Relaxed structures from a DFT study of the reaction N-H* + As(NMe2)3 → N-As(NMe2)2* + HNMe2 (first ligand exchange) on β-Si3N4(0001) with 6.0 NH2 and 6.0 NH per nm²

They can include metastable forms, forms that only their symmetry keeps from distorting, and reference structures, such as a clean host or a free molecule. Many lattices were held, and may come from another functional. Learned potentials proposed many of the starting structures, and made any amorphous part.

A slab (1 As, 4 C, 56 H, 71 N and 45 Si atoms), relaxed in r2SCAN+rVV10 with the first 60 atoms held:
177
Lattice="13.1581 0 0 -6.5791 11.3953 0 0 0 27.5" pbc="T T F"
H 10.907 0.976 6
H 6.859 1.361 6
H 1.971 1.461 6
H 4.328 4.775 6
H 0.28 5.159 6
H 8.55 5.26 6
H -2.251 8.573 6
H 6.859 8.958 6
H 1.971 9.058 6
H 4.546 1.866 6.36
H -0.657 2.727 6.36
H 9.269 3.005 6.359
H -2.033 5.664 6.36
H 5.922 6.525 6.36
H 2.689 6.803 6.359
H 4.546 9.463 6.36
H -0.657 10.323 6.36
H -3.89 10.602 6.359
N 8.772 0 7.197
Si 10.487 0.212 7.197
Si 7.731 1.379 7.197
Si 1.52 2.207 7.197
N -0.203 2.392 7.197
N 4.609 2.426 7.197
N 8.752 2.779 7.197
N 2.193 3.798 7.197
Si 3.908 4.011 7.197
Si 1.152 5.177 7.197
Si 8.099 6.006 7.197
N -1.97 6.225 7.197
N 6.376 6.191 7.197
N 2.173 6.577 7.197
N -4.386 7.597 7.197
Si -2.672 7.809 7.197
Si 7.731 8.975 7.197
Si 1.52 9.804 7.197
N -0.203 9.989 7.197
N 4.609 10.023 7.197
N -4.406 10.375 7.197
N 4.386 0 8.649
N 10.985 1.02 8.649
N 1.97 1.372 8.649
N 6.783 1.406 8.649
Si 5.059 1.591 8.649
Si -1.152 2.42 8.649
Si 9.251 3.586 8.649
N -2.193 3.799 8.649
N 4.406 4.818 8.649
N 0.203 5.205 8.649
N 8.549 5.171 8.649
Si -1.52 5.389 8.649
Si 5.427 6.218 8.649
Si 2.672 7.384 8.649
N 4.386 7.597 8.649
N -2.173 8.617 8.649
N 1.97 8.969 8.649
N 6.782 9.003 8.649
Si 5.059 9.188 8.649
Si -1.152 10.017 8.649
Si -3.908 11.183 8.649
Si 10.493 0.201 10.101
Si 7.739 1.39 10.101
Si 1.506 2.208 10.101
N -0.219 2.393 10.094
N 4.616 2.413 10.093
N 8.761 2.792 10.094
N 2.193 3.799 10.131
Si 3.914 3.998 10.101
Si 1.159 5.189 10.101
Si 8.086 6.007 10.101
N -1.962 6.212 10.095
N 6.36 6.19 10.095
N 2.183 6.589 10.096
N -4.386 7.598 10.131
Si -2.665 7.797 10.102
Si 7.738 8.987 10.1
Si 1.505 9.804 10.099
N -0.219 9.988 10.094
N 4.617 10.009 10.094
N -4.4 10.389 10.093
N 2.193 11.394 10.128
N 10.991 1.004 11.553
N 1.953 1.375 11.554
N 6.793 1.421 11.551
Si 5.076 1.584 11.553
Si -1.162 2.409 11.556
Si 9.247 3.603 11.556
N 4.412 4.801 11.555
N 0.216 5.222 11.556
N 8.534 5.177 11.554
Si -1.505 5.388 11.558
Si 5.418 6.205 11.557
Si 2.667 7.397 11.558
N -2.17 8.6 11.555
N 1.952 8.969 11.553
N 6.794 9.016 11.554
Si 5.075 9.184 11.555
Si -1.165 10.004 11.555
Si -3.912 11.198 11.554
N -2.194 11.394 11.643
N -2.192 3.8 11.65
N 4.386 7.596 11.654
N -0.156 2.412 12.938
N 4.568 2.446 12.936
N 8.748 2.731 12.936
N 6.424 6.219 12.938
N -2.013 6.256 12.943
N -0.16 10.01 12.934
N 4.561 10.054 12.935
N -4.406 10.324 12.937
Si 10.472 0.233 13.015
Si 7.717 1.369 13.017
Si 1.538 2.205 13.017
Si 3.902 4.015 13.014
Si 1.145 5.152 13.016
Si 8.12 6.009 13.017
N 2.18 6.52 12.951
Si -2.675 7.832 13.026
Si 7.726 8.96 13.014
Si 1.532 9.818 13.003
N 8.768 0.006 13.156
N 2.197 3.795 13.176
N -4.383 7.599 13.179
H 4.155 1.813 13.623
H 9.503 2.682 13.622
H -0.494 3.091 13.621
H -2.452 5.623 13.615
H 2.97 6.417 13.595
H 6.088 6.903 13.618
H 4.154 9.421 13.623
H -3.638 10.265 13.61
H -0.512 10.655 13.642
N 10.898 1.126 14.429
N 6.733 1.288 14.43
N 2.107 1.377 14.423
N 4.343 4.919 14.419
N 0.132 5.058 14.411
N 8.684 5.178 14.423
H 1.887 7.99 14.416
N -2.267 8.741 14.433
N 6.716 8.894 14.419
N 2.07 8.992 14.426
H 1.812 0.418 14.546
H 5.326 5.128 14.543
H -0.573 5.771 14.532
H 6.066 9.661 14.541
H 11.875 1.33 14.588
H 6.071 2.032 14.599
H 8.373 4.225 14.558
H -1.306 8.962 14.666
H 10.425 0.832 15.275
H 7.229 1.018 15.271
H 2.034 1.905 15.282
H 3.924 4.587 15.278
H 0.605 4.841 15.278
H 8.625 5.714 15.279
H -2.784 8.476 15.261
H 7.211 8.695 15.28
H 4.257 7.602 15.634
H 0.435 7.276 15.802
As 1.972 9.841 16.046
H 2.715 6.9 16.156
C 3.57 7.492 16.489
N 0.305 9.201 16.619
C 0.137 7.765 16.732
H 5.065 9.681 16.788
H -0.923 7.531 16.896
N 3.143 8.762 17.05
H 4.089 6.912 17.264
C 4.281 9.52 17.549
H 0.714 7.332 17.567
H 0.013 10.959 17.728
C -0.144 9.88 17.824
H 3.957 10.498 17.915
H -1.219 9.708 17.962
H 4.741 8.985 18.389
H 0.373 9.533 18.736
